According to r²SCAN, a Zn atom (bonded to 4 O; 2.47 Å from the defect) at interstitial H (charge +1; as a hydroxyl; nearest metals Zn at 2.4 Å, Zn at 2.5 Å, Zn at 2.7 Å, In at 2.8 Å and Zn at 3.0 Å) in amorphous oxide of In and Zn in the atomic ratio 1:3 (remark: such values missed their lab check; a learned potential made the glass) has an electric quadrupole interaction constant C_Q(⁶⁷Zn) of 18.2 MHz and an EFG asymmetry parameter η of 0.28.
According to LAK on r2SCAN geometries, a Zn atom (bonded to 4 O at 1.94 to 2.02 Å) (the lower in coupling of 2 such) in amorphous oxide of Ga and Zn in the atomic ratio 1:2 (non-defective cell, melt-quench realization 7) (remark: such values missed their lab check; a learned potential made the glass) has an electric quadrupole interaction constant C_Q(⁶⁷Zn) of -13.9 MHz.
According to LAK on r2SCAN geometries, a Zn atom (bonded to 4 O at 1.94 to 2.06 Å) in amorphous oxide of In and Zn in the atomic ratio 1:2 (non-defective cell, melt-quench realization 5) (remark: such values missed their lab check; a learned potential made the glass) has an electric quadrupole interaction constant C_Q(⁶⁷Zn) of 39.3 MHz.
At the LAK on r2SCAN geometries level, a Zn atom (bonded to 5 O; 3.84 Å from the defect) at an O vacancy (charge +2; the missing O was bonded to 1 Ga and 3 Zn; nearest metals Zn at 1.8 Å, Zn at 2.1 Å, Zn at 2.3 Å, Ga at 2.5 Å and Zn at 3.2 Å) in amorphous oxide of Ga and Zn in the atomic ratio 1:5 (remark: such values missed their lab check; a learned potential made the glass) shows an electric quadrupole interaction constant C_Q(⁶⁷Zn) of 12.3 MHz.
At the HSE06 on r2SCAN geometries level, a Zn atom (bonded to 5 O; to 4 O without the defect; 2.51 Å from the defect) at interstitial H (charge -1; as a hydroxyl; nearest metals Zn at 2.5 Å, Zn at 2.5 Å, In at 2.6 Å, In at 2.9 Å and In at 3.1 Å) in amorphous oxide of In and Zn in the atomic ratio 1:1 (remark: such values missed their lab check; a learned potential made the glass; it may ionize in a larger cell; metals trap two of the electrons, and in HSE06 such forms are almost never as stable as charge +1; includes a lasting rearrangement of the glass) shows an electric quadrupole interaction constant C_Q(⁶⁷Zn) of -19.6 MHz.
According to r²SCAN, a Zn atom (bonded to 5 O; 3.51 Å from the defect) at an O vacancy holding one H (charge -1; as H on metal; the missing O was bonded to 2 Ga and 1 Zn; nearest metals Ga at 1.5 Å, Ga at 1.5 Å, Zn at 2.1 Å, Zn at 3.5 Å and Zn at 3.6 Å) in amorphous In-Ga-Zn-O (In:Ga:Zn = 1:4:1) (remark: such values missed their lab check; a learned potential made the glass; metals trap two of the electrons, and in HSE06 such forms are almost never as stable as charge +1) has an electric quadrupole interaction constant C_Q(⁶⁷Zn) of 22.2 MHz and an EFG asymmetry parameter η of 0.36.
According to r2SCAN with semicore states, a Zn atom (bonded to 5 O at 2.02 to 2.21 Å) in amorphous In-Ga-Zn-O (In:Ga:Zn = 3:2:1) (non-defective cell, melt-quench realization 5) (remark: such values missed their lab check; a learned potential made the glass) has an electric quadrupole interaction constant C_Q(⁶⁷Zn) of 21.4 MHz.
According to HSE06 on r2SCAN geometries, a Zn atom (neighbours O at 1.95, 1.96 and 2.00 Å; H at 1.66 Å; nearest metal Zn at 2.76 Å; 1.66 Å from the defect) at an O vacancy holding one H (charge +1; as H on metal; the missing O was bonded to 1 Ga and 3 Zn; nearest metals Zn at 1.8 Å, Zn at 2.0 Å, Zn at 2.3 Å, Ga at 2.9 Å and Zn at 3.4 Å) in amorphous In-Ga-Zn-O (In:Ga:Zn = 2:1:3) (remark: such values missed their lab check; a learned potential made the glass) has an electric quadrupole interaction constant C_Q(⁶⁷Zn) of 9.6 MHz and an EFG asymmetry parameter η of 0.68.
At the LAK on r2SCAN geometries level, a Zn atom (bonded to 4 O; 3.10 Å from the defect) at an O vacancy (charge +2; the missing O was bonded to 2 Ga and 1 Zn; nearest metals Ga at 2.3 Å, Ga at 2.5 Å, Ga at 2.6 Å, Zn at 3.1 Å and Ga at 3.4 Å) in amorphous oxide of Ga and Zn in the atomic ratio 2:1 (remark: such values missed their lab check; a learned potential made the glass) shows an electric quadrupole interaction constant C_Q(⁶⁷Zn) of 21.0 MHz.
At the r²SCAN level, a Zn atom (neighbours O at 1.90, 1.93 and 1.94 Å; H at 1.62 Å; nearest metal Zn at 3.05 Å; 1.62 Å from the defect) at an O vacancy holding two H (charge 0; as two H on metals; the missing O was bonded to 2 In, 1 Ga and 1 Zn; nearest metals Zn at 2.1 Å, In at 2.2 Å, Ga at 2.3 Å, In at 2.4 Å and In at 3.3 Å) in amorphous In-Ga-Zn-O (In:Ga:Zn = 1:2:1) (remark: such values missed their lab check; a learned potential made the glass) shows an electric quadrupole interaction constant C_Q(⁶⁷Zn) of 13.7 MHz and an EFG asymmetry parameter η of 0.48.
At the HSE06 on r2SCAN geometries level, a Zn atom (with a share of the trapped electrons; neighbours O at 2.03, 2.04 and 2.04 Å; nearest metal In at 2.77 Å; 2.45 Å from the defect) at interstitial H (charge -1; as a hydroxyl; nearest metals Zn at 2.4 Å, Zn at 2.4 Å, Zn at 2.5 Å, Zn at 2.8 Å and In at 2.9 Å) in amorphous In-Ga-Zn-O (In:Ga:Zn = 1:1:2) (remark: such values missed their lab check; a learned potential made the glass; it may ionize in a larger cell; metals trap two of the electrons, and in HSE06 such forms are almost never as stable as charge +1; includes a lasting rearrangement of the glass; the sign means little, as η is near 1) shows an electric quadrupole interaction constant C_Q(⁶⁷Zn) of -15.0 MHz and an EFG asymmetry parameter η of 0.96.
At the r²SCAN level, a Zn atom (bonded to 3 O and 1 H; to 4 O without the defect; 1.65 Å from the defect) at an O vacancy holding one H (charge -1; as H on metal; the missing O was bonded to 2 In and 1 Zn; nearest metals In at 1.8 Å, In at 1.9 Å, Zn at 2.2 Å, Ga at 3.3 Å and Zn at 3.5 Å) in amorphous InGaZnO4 (cooled at 3 K/ps) (remark: such values missed their lab check; a learned potential made the glass; it may ionize in a larger cell; metals trap two of the electrons, and in HSE06 such forms are almost never as stable as charge +1; the sign means little, as η is near 1) shows an electric quadrupole interaction constant C_Q(⁶⁷Zn) of -27.5 MHz and an EFG asymmetry parameter η of 0.98.
At the r2SCAN with semicore states level, a Zn atom (bonded to 4 O at 1.95 to 1.99 Å) in amorphous In-Ga-Zn-O (In:Ga:Zn = 1:1:4) (non-defective cell, melt-quench realization 5) (remark: such values missed their lab check; a learned potential made the glass) shows an electric quadrupole interaction constant C_Q(⁶⁷Zn) of 17.8 MHz.
At the HSE06 on r2SCAN geometries level, a Zn atom (neighbours O at 1.84, 1.86 and 1.93 Å; nearest metal Zn at 2.73 Å; 2.46 Å from the defect) at an O vacancy (charge +2; the missing O was bonded to 1 In and 3 Zn; nearest metals Zn at 2.0 Å, Zn at 2.2 Å, Zn at 2.5 Å, In at 2.6 Å and In at 3.3 Å) in amorphous oxide of In and Zn in the atomic ratio 1:5 (remark: such values missed their lab check; a learned potential made the glass) shows an electric quadrupole interaction constant C_Q(⁶⁷Zn) of 56.2 MHz and an EFG asymmetry parameter η of 0.52.
According to HSE06 on r2SCAN geometries, a Zn atom (bonded to 4 O; to 3 O without the defect; 3.58 Å from the defect) at an O vacancy holding one H (charge -1; as H on metal; the missing O was bonded to 2 Ga and 1 Zn; nearest metals Ga at 1.2 Å, Ga at 1.7 Å, Zn at 2.7 Å, Ga at 3.5 Å and Zn at 3.6 Å) in amorphous oxide of Ga and Zn in the atomic ratio 1:1 (remark: such values missed their lab check; a learned potential made the glass; metals trap two of the electrons) has an electric quadrupole interaction constant C_Q(⁶⁷Zn) of -28.0 MHz.
According to r2SCAN with semicore states, a Zn atom (bonded to 4 O at 1.92 to 2.04 Å) (the highest in coupling of 3 such) in amorphous In-Ga-Zn-O (In:Ga:Zn = 5:1:3) (non-defective cell, melt-quench realization 5) (remark: such values missed their lab check; a learned potential made the glass) has an electric quadrupole interaction constant C_Q(⁶⁷Zn) of 33.8 MHz.
According to HSE06 on r2SCAN geometries, a Zn atom (bonded to 4 O; 2.65 Å from the defect) at interstitial H (charge +1; as a hydroxyl; nearest metals Zn at 2.4 Å, Zn at 2.4 Å, Zn at 2.6 Å, Ga at 2.8 Å and Zn at 2.8 Å) in amorphous In-Ga-Zn-O (In:Ga:Zn = 1:3:6) (remark: such values missed their lab check; a learned potential made the glass; includes a lasting rearrangement of the glass) has an electric quadrupole interaction constant C_Q(⁶⁷Zn) of -18.8 MHz.
According to LAK on r2SCAN geometries, a Zn atom (bonded to 4 O at 1.92 to 2.08 Å) in amorphous In-Ga-Zn-O (In:Ga:Zn = 2:3:1) (non-defective cell, melt-quench realization 8) (remark: such values missed their lab check; a learned potential made the glass) has an electric quadrupole interaction constant C_Q(⁶⁷Zn) of 14.7 MHz.
According to r2SCAN with semicore states, a Zn atom (bonded to 4 O at 1.91 to 2.02 Å) in amorphous Ga-Zn oxide (Ga:Zn = 5:1) (defect-free, quenched sample 5) (remark: such values missed their lab check; a learned potential made the glass) has an electric quadrupole interaction constant C_Q(⁶⁷Zn) of 19.9 MHz.